DFT results

YCoHfN₃ in Pnma was studied in PET-OMat, harmonic, on a structure that the potential relaxed and DFT didn't, where its lowest Γ-point optical phonon frequency from a machine-learned potential (negative if imaginary) equals 63 cm-1, its ML-potential frequency of the top Gamma-point phonon excluding the LO shift equals 914 cm-1, its lowest vibrational wavenumber among modes that double the unit cell (machine-learned force field, negative when imaginary) equals 42 cm-1, its MLIP minimum phonon frequency ω_min (negative if imaginary, otherwise 0) equals 0 cm-1, its upper limit of the phonon spectrum predicted by an ML potential equals 925 cm-1 and its first moment of the normalised phonon DOS from a machine-learned potential equals 333 cm-1.

Within PET-MAD, harmonic, on a structure that the potential relaxed and DFT didn't, AlNbIrTe5 in P21/m is found to have a lowest Γ-point optical phonon frequency from a machine-learned potential (negative if imaginary) of 4 cm-1, a ML-potential frequency of the top Gamma-point phonon excluding the LO shift of 405 cm-1, a lowest vibrational wavenumber among modes that double the unit cell (machine-learned force field, negative when imaginary) of -43 cm-1, a MLIP minimum phonon frequency ω_min (negative if imaginary, otherwise 0) of -43 cm-1 and an upper limit of the phonon spectrum predicted by an ML potential of 405 cm-1.

Within PET-OMat, harmonic, on a structure that the potential relaxed and DFT didn't, WMoO₅ in P-1 is found to have a lowest Γ-point optical phonon frequency from a machine-learned potential (negative if imaginary) of 27 cm-1, a ML-potential frequency of the top Gamma-point phonon excluding the LO shift of 994 cm-1, a lowest vibrational wavenumber among modes that double the unit cell (machine-learned force field, negative when imaginary) of 14 cm-1, a MLIP minimum phonon frequency ω_min (negative if imaginary, otherwise 0) of 0 cm-1, an upper limit of the phonon spectrum predicted by an ML potential of 1040 cm-1 and a first moment of the normalised phonon DOS from a machine-learned potential of 373 cm-1.

CaIr2O5 in P42/mnm was studied in PET-OMat, harmonic, on a structure that the potential relaxed and DFT didn't, where its lowest Γ-point optical phonon frequency from a machine-learned potential (negative if imaginary) equals 62 cm-1, its ML-potential frequency of the top Gamma-point phonon excluding the LO shift equals 687 cm-1, its lowest vibrational wavenumber among modes that double the unit cell (machine-learned force field, negative when imaginary) equals 35 cm-1, its MLIP minimum phonon frequency ω_min (negative if imaginary, otherwise 0) equals 0 cm-1, its upper limit of the phonon spectrum predicted by an ML potential equals 687 cm-1 and its first moment of the normalised phonon DOS from a machine-learned potential equals 362 cm-1.

Within PET-MAD, harmonic, on a structure that the potential relaxed and DFT didn't, Zn₄HfN₄ in Cmcm is found to have a lowest Γ-point optical phonon frequency from a machine-learned potential (negative if imaginary) of 85 cm-1, a ML-potential frequency of the top Gamma-point phonon excluding the LO shift of 725 cm-1, a lowest vibrational wavenumber among modes that double the unit cell (machine-learned force field, negative when imaginary) of 66 cm-1, a MLIP minimum phonon frequency ω_min (negative if imaginary, otherwise 0) of 0 cm-1, an upper limit of the phonon spectrum predicted by an ML potential of 730 cm-1 and a first moment of the normalised phonon DOS from a machine-learned potential of 313 cm-1.

Within a learned potential, harmonic, on a structure that the potential relaxed and DFT didn't, Bi₂O₃ in P2₁2₁2₁ is found to have a lowest Γ-point optical phonon frequency from a machine-learned potential (negative if imaginary) of 32 cm-1, a ML-potential frequency of the top Gamma-point phonon excluding the LO shift of 652 cm-1, a lowest vibrational wavenumber among modes that double the unit cell (machine-learned force field, negative when imaginary) of 10 cm-1, an upper limit of the phonon spectrum predicted by an ML potential of 696 cm-1, a first moment of the normalised phonon DOS from a machine-learned potential of 258 cm-1 and an ω_upper/ω_lower of the lowest phonon gap (MLIP, 1 if none) of 1.1.

RuNb₂O₆ in Pbcn was studied in PET-MAD, harmonic, on a structure that the potential relaxed and DFT didn't, where its lowest Γ-point optical phonon frequency from a machine-learned potential (negative if imaginary) equals 78 cm-1, its ML-potential frequency of the top Gamma-point phonon excluding the LO shift equals 731 cm-1, its lowest vibrational wavenumber among modes that double the unit cell (machine-learned force field, negative when imaginary) equals 40 cm-1, its MLIP minimum phonon frequency ω_min (negative if imaginary, otherwise 0) equals 0 cm-1, its upper limit of the phonon spectrum predicted by an ML potential equals 745 cm-1 and its first moment of the normalised phonon DOS from a machine-learned potential equals 359 cm-1.

Cr₂Mo₂Te₅ in P-1 was studied in PET-OMat, harmonic, on a structure that the potential relaxed and DFT didn't, where its lowest Γ-point optical phonon frequency from a machine-learned potential (negative if imaginary) equals 18 cm-1, its ML-potential frequency of the top Gamma-point phonon excluding the LO shift equals 252 cm-1, its lowest vibrational wavenumber among modes that double the unit cell (machine-learned force field, negative when imaginary) equals 9 cm-1, its MLIP minimum phonon frequency ω_min (negative if imaginary, otherwise 0) equals 0 cm-1, its upper limit of the phonon spectrum predicted by an ML potential equals 252 cm-1 and its first moment of the normalised phonon DOS from a machine-learned potential equals 135 cm-1.

In₅AlO₄ in R-3m was studied in PET-MAD, harmonic, on a structure that the potential relaxed and DFT didn't, where its lowest Γ-point optical phonon frequency from a machine-learned potential (negative if imaginary) equals -11 cm-1, its ML-potential frequency of the top Gamma-point phonon excluding the LO shift equals 761 cm-1, its lowest vibrational wavenumber among modes that double the unit cell (machine-learned force field, negative when imaginary) equals -11 cm-1, its MLIP minimum phonon frequency ω_min (negative if imaginary, otherwise 0) equals -11 cm-1 and its upper limit of the phonon spectrum predicted by an ML potential equals 761 cm-1.

MgPNS₂ in I4₁cd was studied in PET-MAD, harmonic, on a structure that the potential relaxed and DFT didn't, where its lowest Γ-point optical phonon frequency from a machine-learned potential (negative if imaginary) equals 63 cm-1, its ML-potential frequency of the top Gamma-point phonon excluding the LO shift equals 1133 cm-1, its lowest vibrational wavenumber among modes that double the unit cell (machine-learned force field, negative when imaginary) equals 43 cm-1, its MLIP minimum phonon frequency ω_min (negative if imaginary, otherwise 0) equals 0 cm-1, its upper limit of the phonon spectrum predicted by an ML potential equals 1156 cm-1 and its first moment of the normalised phonon DOS from a machine-learned potential equals 367 cm-1.

TiN2O6 in P1 was studied in PET-MAD, harmonic, on a structure that the potential relaxed and DFT didn't, where its lowest Γ-point optical phonon frequency from a machine-learned potential (negative if imaginary) equals -29 cm-1, its ML-potential frequency of the top Gamma-point phonon excluding the LO shift equals 2420 cm-1, its lowest vibrational wavenumber among modes that double the unit cell (machine-learned force field, negative when imaginary) equals -30 cm-1, its MLIP minimum phonon frequency ω_min (negative if imaginary, otherwise 0) equals -30 cm-1 and its upper limit of the phonon spectrum predicted by an ML potential equals 2423 cm-1.

Within PET-MAD, harmonic, on a structure that the potential relaxed and DFT didn't, Y2TiSnO6 in P21/m is found to have a lowest Γ-point optical phonon frequency from a machine-learned potential (negative if imaginary) of 19 cm-1, a ML-potential frequency of the top Gamma-point phonon excluding the LO shift of 768 cm-1, a lowest vibrational wavenumber among modes that double the unit cell (machine-learned force field, negative when imaginary) of 9 cm-1, a MLIP minimum phonon frequency ω_min (negative if imaginary, otherwise 0) of 0 cm-1, an upper limit of the phonon spectrum predicted by an ML potential of 848 cm-1 and a first moment of the normalised phonon DOS from a machine-learned potential of 330 cm-1.